The band of the antisymmetric C-H stretch of CH3 bonded to N (mixed with the antisymmetric C-H stretch of CH3 bonded to C; the higher in wavenumber of 2 such; 2 modes per cell) at the reacting site before the step (O)2Hf(NEtMe)2* + H2O → (O)2Hf(NEtMe)(OH)* + HNEtMe (earlier: Hf(NEtMe)4 binds at O-H and loses NEtMe as HNEtMe, then the grafted group loses NEtMe as HNEtMe to another O-H) on amorphous SiO2 with 4.1 OH per nm² (1.5 nm² cell) was studied in r2SCAN+rVV10 (remark: such values missed their lab check in r2SCAN+rVV10; one small patch, and a learned potential made the glass), where its ω_harm (intensity-weighted mean) equals 3095 1/cm, its anharmonic wavenumber ν̃_anh (Morse approximation) equals 2961 1/cm and its harmonic frequency of the deuterated isotopologue (D replacing H) equals 2289 1/cm.